Computed values

We ran PBEsol on r2SCAN+rVV10 geometries on a slab model of the tetragonal HfO2 (001) surface (P42/nmc, free-standing, 6 cation layers) (1 O replaced with 1 NH per face per 25 Å² surface unit cell, indices based on a 3.6 × 3.6 × 5.2 Å unit cell) (remark: not checked against measurements; the bare film is only metastable; it may have no barrier to the lower form; only metastable) and found that its reaction energy relative to the bare film per O replaced by NH, with NH3 consumed and H2O released (negative if favorable) is 0.932 eV. When C diffusion in bulk Cu is calculated with RPBE (remark: the same calculation in r2SCAN missed its lab check), the activation energy of diffusion, E_a, with any defect formation energy included is 1.06 eV. We ran one-shot HSE06 on r2SCAN+rVV10 orbitals and geometries on a freestanding Hf0.5Zr0.5O2 membrane with (111) faces and 5 cation layers, derived from the polar oIII polymorph (Pca2_1) (peroxo species formed by adding 1 O to each surface of a 45 Å² cell, c-axis polarization, Hf and Zr occupying alternate cation planes) (remark: not checked against measurements; it may have no barrier to the lower form; only metastable) and found that its ionisation potential shift relative to the clean slab (measured from the bulk valence band maximum, averaged over the two faces) is 0.14 eV. When an unsupported (111) film with a thickness of 0.76 nm, made of osmium monosilicide (OsSi) (space group Pm-3m, cubic) (conduction along [10-1] at 300 K, 9 layers of atoms, each face ending in silicon) is calculated with r²SCAN (remark: not checked against measurements), the ballistic-limit G/W (chemical potential shift Δμ = -0.2 eV) is 7.13 G₀/nm, the ballistic-limit G/W (chemical potential shift Δμ = -0.1 eV) is 6.10 G₀/nm, the ballistic-limit G/W (chemical potential shift Δμ = +0.1 eV) is 5.93 G₀/nm and the ballistic-limit G/W (chemical potential shift Δμ = +0.2 eV) is 4.39 G₀/nm. When V_As near the Al2O3/As-terminated GaAs(001) interface (6.5 Å into the GaAs from interface 1, the upper As-terminated (001) face of GaAs against Al2O3, at a site bonded to 4 Ga) is calculated with HSE (remark: one site in one model; one charge is only metastable; this method missed its lab check), the (+3/+1) charge transition level above the VBM of GaAs is -0.14 eV, the (+3/+1) charge transition level below the CBM of GaAs is 1.39 eV, the E_t − E_v (+3/+1), a-Al2O3 is 3.80 eV, the thermodynamic transition level (+3/+1), energy below the conduction band minimum of amorphous Al2O3 is 1.64 eV, the (+2/+1) charge transition level above the VBM of GaAs is -0.37 eV and the (+2/+1) charge transition level below the CBM of GaAs is 1.62 eV. When zinc atom replacing aluminum at the Σ3 [1-10](112) symmetric tilt grain boundary in IrAl of CsCl type (segregation site: most open Al, boundary area per solute atom = 0.88 nm²) is calculated with r²SCAN (remark: not checked against measurements), the energy of the segregated solute minus that of the solute on a substitutional site in bulk IrAl is 0.16 eV. When an isolated Ti adatom at the B-type step (triangular microfacet) on Os(0001) is calculated with transition-state theory on r2SCAN+rVV10 (remark: this method missed its lab check on barriers), the Γ_hop per path for step descent at 25 °C is 0.0029 s⁻¹, the Γ_hop per path for step descent at 100 °C is 3.3 s⁻¹, the Γ_hop per path for step descent at 250 °C is 9900 s⁻¹ and the Γ_hop per path for step descent at 400 °C is 840000 s⁻¹. When carbon at the nitrogen position adjacent to antisite nitrogen on the oxygen sublattice in sinoite (disilicon dinitride oxide) (charge +1, spin 1/2, about C1 symmetry, nucleus: Si with 1 O at 1.61 Å, 2 N at 1.72 to 1.73 Å and 1 C at 1.89 Å, 2.93 Å from the atom with the most spin) is calculated with HSE (remark: the isotropic part lacks core polarization), the weakest principal silicon-29 hyperfine coupling is -32.1 MHz, the intermediate-magnitude principal value of the ²⁹Si hyperfine tensor is -32.9 MHz and the silicon-29 hyperfine interaction along the principal axis of strongest coupling is -50.2 MHz. We ran HSE on rhodium at the gallium position in luzonite-type AlAs4Ga3 (chemically ordered alloy) and found that its d_NN(Rh–As) at q = +2 is 2.37 Å, its Rh off-site displacement, q = +2 is 0.02 Å, its d_NN(Rh–As) at q = +1 is 2.39 Å, its Rh off-site displacement, q = +1 is 0.10 Å, its d_NN(Rh–As) at q = -2 is 2.40 Å and its Rh off-site displacement, q = -2 is 0.21 Å. We ran r2SCAN-D4//ωB97X-D3(BJ) on gaseous MnOBr2 (name: dibromooxomanganese) (remark: not checked against measurements; this method's vertical and adiabatic electronic energies are in an impossible order, so at least one is poor) and found that its vertical ionization energy is 9.83 eV and its AIE (cation rearranges) is 10.11 eV. When a free-standing 0.46 nm diameter [100] nanowire of W2N (space group I41/amd) (6 atoms per repeat, as W4N2) is calculated with PBEsol on rescaled r2SCAN geometries (remark: run without spin, though it may be magnetic), the N(E_F) is 1.09 states/(eV atom). We ran DD-PBE0 on V_O in a-Ga-Sn-O (Ga:Sn = 1:1) (averaged over sites) (remark: a learned potential made the glass; not checked against measurements; in r2SCAN it would probably ionise first at most sites; a larger cell would probably lower r2SCAN's barrier at most sites) and found that its lowest vacancy hopping barrier for a single hop in the 0 charge state is 1.73 eV. We ran r2SCAN on HSE06 geometries on O on P's site next to a vacancy of Ga in zinc-blende GaP (space group F-43m) (charge -1, spin 1/2, about C1 symmetry, nucleus: Ga with 4 P at 2.36 to 2.41 Å, 5.58 Å from the atom with the most spin) and found that its local spin population from Voronoi analysis is 0.026 electrons. When the reactant complex of the gas-phase reaction Hf(MeCp)2(CH3)2 + Si(OH)(CH3)(OSiH3)2 → Hf(OSi(CH3)(OSiH3)2)(MeCp)(CH3)2 + MeCpH (singlet; second reactant: a molecular model of a silanol beside a methyl; surface modeled: a low-k organosilicate; MeCpH: 1-methylcyclopentadiene) is calculated with ωB97M-V//ωB97X-D3(BJ) (remark: not checked against measurements), the H_rel (298 K, separated reactants as zero) is -29.5 kJ mol⁻¹. We ran harmonic transition-state theory on r2SCAN+rVV10//rev-vdW-DF2 on the reaction SiHCl3* → SiCl3* + H* on Ni/Si-terminated NiSi(111) precovered with 8.6 CO per nm² (1.16 nm² cell) (remark: the same calculation in rev-vdW-DF2 missed its lab check on clean surfaces' barriers; the surface itself rearranges; may be too fast, as any rise to the separated fragments isn't counted) and found that its log10 of the forward rate constant in s⁻¹ at 200 °C is -8.9, its log10 of the forward rate constant in s⁻¹ at 300 °C is -5.4, its log10 of the forward rate constant in s⁻¹ at 400 °C is -2.9 and its log10 of the unblocked reaction probability per gas-surface encounter at 300 °C (no blocking by the layer) is -18.2. We ran DD-r2SCAN on antimony at the zirconium position in monoclinic zirconia (spin-polarized, total moment 1 μB at charge state 0 and 0 μB at charge state -1) (remark: one charge is never the lowest (negative U)) and found that its charge-state transition level (1−/0) referenced to the VBM is 3.23 eV and its charge-state transition level (1−/0) under the CBM is 2.78 eV. We ran ωB97M-V/C-PCM//B3LYP-D4 on the aqueous cleavage of the Si-O bond of Si(OSiH3)2(OH)-OH (a cluster model of SiO2) by F⁻ with NH4⁺ (3 further explicit waters, etchant at 1 mol/L, its parts already together, an alternative to the lowest path found, associative path) (remark: this method missed its lab check) and found that its Gibbs energy of activation at 25 °C taken as the largest increase from the reactants or any preceding minimum is 61.7 kJ mol⁻¹. When H3PO4 attack on a Si(OH)3-OSi(OH)3 cluster representing SiO2 with Si–O bond rupture in aqueous medium (associative path, 1 extra explicit water, 1 M etchant) is calculated with r2SCAN-D4/SMD//B3LYP-D4 (remark: this method missed its lab check), the Gibbs energy of activation at 25 °C taken as the largest increase from the reactants or any preceding minimum is 75.6 kJ mol⁻¹ and the log10 of the Eyring rate constant per bond (s⁻¹) at 25 °C and 1 M etchant is -0.4. When monolayer ZrS2 on a polar monolayer of α-In2Se3-type Ga2Se3 (1×1 on 1×1 cells, the polar layer strained to fit, the polar layer's dipole away from ZrS2, which lies on its sixfold side) is calculated with optB86b-vdW (remark: not checked against measurements), the electric potential of the vacuum above relative to the vacuum below is -1.251 V. We ran HSE on Li on As's site in α-As2Te3 (space group C2/m) (on the 4i site with 3 Te neighbours at a mean 2.67 Å, with the pure elements as reservoirs) (remark: not checked against measurements) and found that its defect formation energy E^f for a mid-gap Fermi level is -1.28 eV, its preferred defect charge q with the electron chemical potential at mid-gap is -2 e, its defect formation energy ΔH_D,q (q = 0, E_F = E_V) is -0.82 eV and its defect formation energy ΔH_D,q (q = -2, E_F = E_V) is -0.55 eV. When iodine transfer from cyclo[C(CH3)CH(SiI2)CHCHCH]* to the Sc/Si-terminated ScSi(010) surface (forming cyclo[C(CH3)CH(SiI)CHCHCH]* + I*, axes c < a < b) is calculated with harmonic transition-state theory on rev-vdW-DF2 (remark: this method missed its lab check on barriers; an adsorbate has partly split), the log10 of the site-normalized backward rate constant in s⁻¹ at unit coverages, 300 °C is 8.9. When aqueous H3O⁺ attack on the Si-O bond of the Si(C2H5)(CH3)2-OSiH3 cluster (silylated oxide or low-k film model) by acid hydrolysis (3 more waters included explicitly, 1 mol dm⁻³ etchant, proceeds directly with no adduct) is calculated with PBE0-D3(BJ)/SMD//B3LYP-D4 (remark: this method missed its lab check; probably too high, as the hydronium must stay beside the bond), the Gibbs energy change ΔG for forming the prereaction complex from the separated reactants at 25 °C is 29.9 kJ mol⁻¹, the ΔG‡ relative to separated reactants (Si-O forming, Si-O breaking, 2 H transfers, 25 °C) is 103.7 kJ mol⁻¹ and the free energy of the product complex with respect to the isolated reactants at 25 °C is 46.1 kJ mol⁻¹. We ran r²SCAN on an O atom (bonded to 4 In; 3.43 Å from the defect) at an O vacancy with one H 3.2 Å away (charge -1; as H on metal; the missing O was bonded to 2 In, 1 Ga and 1 Zn; the metals nearest to the vacant site are Ga at 1.5 Å, In at 1.9 Å, In at 2.1 Å, Ga at 3.7 Å and In at 3.8 Å) in amorphous In-Ga-Zn oxide (In:Ga:Zn = 4:1:1) (remark: not checked against measurements; a learned potential made the glass; it may ionize in a larger cell; metals trap two of the electrons, and in HSE06 such forms are almost never as stable as charge +1; includes a lasting rearrangement of the glass; without the cell's charged background, about 0.2 eV higher per unit of positive charge; with the core hole its sign may differ) and found that its O 1s XPS binding energy shift (initial-state approximation) referenced to the mean of all O sites in the defect-free film is 0.18 eV and its initial-state oxygen 1s core-electron binding energy minus that of the same atom without the defect is -0.15 eV. When the band of the Si-H stretch of SiH bonded to Ge and two Si (one mode per cell) beside the reacting site before the step BH3(g) → BH2* + H* (at two bonded surface atoms (bare Ge and bare Ge)) on otherwise H-covered Si(110) (1.3 nm² cell) is calculated with rev-vdW-DF2, the average length of the bonds undergoing the stretching vibration is 1.511 Å. We ran PBEsol ΔSCF on r2SCAN+rVV10 geometries on a C atom (in C2H6In; bonded to 3 H and In; one of 2 alike) of the adsorbed product of the step InMe3 → InMe2* + Me* on bare wurtzite ZnO(10-10) (coverage 0.75 per nm²) (remark: not checked against measurements; the product may have lower forms) and found that its ΔE_B(C 1s) relative to gas-phase TMIn (C bound to 3 H and In) is -0.37 eV. We ran r²SCAN on AlAs (space group F-43m) (under a constant hydrostatic tension of 2 GPa, in tension along [111], other stresses relaxed, stress and strain counted from the hydrostatic state) (remark: on a coarse k-mesh that may miss the band edges) and found that its E_g at the highest stress reached with r2SCAN is 0.67 eV. When PtSSe (Se-Pt-S upward) on PtSe2, AbC CaB stacked heterobilayer (site letters run upward, cations lowercase and anions uppercase, layers constrained to equal in-plane lattice constants) is calculated with r2SCAN+rVV10 (remark: not checked against measurements), the ΔE relative to AbC AbC stacking is 88.28 meV per unit cell, the interlayer distance between facing atomic planes is 3.821 Å and the electrostatic potential jump from the vacuum below to the vacuum above is -718.5 mV. When the etch step (*C)3Si(OH) + H2O(g) → (*C)2Si(OH)2 + *CH (H2O breaking the Si-C back bond) on (0001) face of 4H-SiC with one hydrogen atom bonded to every surface silicon atom (0.98 nm² surface cell) is calculated with r2SCAN+rVV10 (remark: on the hexagonally stacked one of this polytype's two terraces; charges from the smooth valence density), the summed Bader partial charge of the atoms supplied by the gas (transition state) is -0.23 e and the combined Bader charge of the atoms originally in the gas phase, with the products still adsorbed is -0.89 e. We ran r2SCAN+rVV10 on vacancy-compensated Sr-doped Pca2₁ Hf0.5Zr0.5O2, Sr on 3.12% of cation sites and vacancies on 1.56% of O sites (ε_xx = ε_yy = +1% referred to the polar phase's (001) plane, this phase's own lowest-energy orientation, one SQS realization, Zr16Hf15SrO63) and found that its average QTAIM atomic charge of Sr is 1.59 e, its average QTAIM atomic charge of Hf is 2.73 e, its average QTAIM atomic charge of Zr is 2.69 e and its average QTAIM atomic charge of O is -1.36 e. When SiHCl3* → SiHCl2* + Cl* on CsCl-type RuSi(110), Ru/Si termination, 6.2 CO per nm² precoverage (surface cell area 0.97 nm²) is calculated with harmonic transition-state theory on RPBE//rev-vdW-DF2 (remark: the surface itself rearranges; DFT didn't follow the whole path), the log10 of the site-normalized backward rate constant in s⁻¹ at unit coverages, 300 °C is -6.2. When hafnium at the silicon position adjacent to magnesium at the silicon position in alpha-quartz silica (charge -1, spin 1/2, about C1 symmetry, nucleus: O with 1 Hf at 2.01 Å and 1 Mg at 2.03 Å, with the most spin) is calculated with HSE (remark: HSE06, which gave the structure, may spread the hole too far), the N_p↑ − N_p↓ in the atom's PAW sphere is 0.628 electrons. We ran r2SCAN on HSE06 geometries on iron at the gallium position adjacent to germanium at the gallium position in hexagonal gallium nitride (charge +1, spin 5/2, about Cs symmetry, nucleus: Ga with 4 N at 1.94 to 1.95 Å, 3.18 Å from the atom with the most spin, mean of 2 alike) (remark: the isotropic part lacks core polarization; in a test radical the isotropic part was over 25% off the all-electron value) and found that its A_iso(⁶⁹Ga) is 6.17 MHz and its ⁶⁹Ga anisotropic hyperfine parameter b (A∥ = a + 2b) is 1.06 MHz.